Simulation summary

Compound & Case & Method & Remark & k$_{∥}$ (Cartesian, interatomic, along the bond) [eV/Å²] \\
\hline
clean InAs(110) slab & band of the In-Cl stretch of Cl bonded to In (one mode per cell) at the reacting site after the step HfCl4 → HfCl3* + Cl*, cell area 1.6 nm² & r²SCAN+rVV10 & noisy force constants; the product may have lower forms & 9.1 \\
amorphous InGaZnO4 with 6.9 OH per nm² & band of the antisymmetric C-H stretch of CH3 bonded to Al (2 modes per cell) at the reacting site after the step O-H* + O-AlMe2* → (O)2AlMe* + CH4 (earlier: AlMe3 monomer binds at O-H and loses Me as CH4), 1.2 nm² cell & r²SCAN+rVV10 & one small patch, and a learned potential made the glass; noisy force constants; the product may have lower forms & 29.9 \\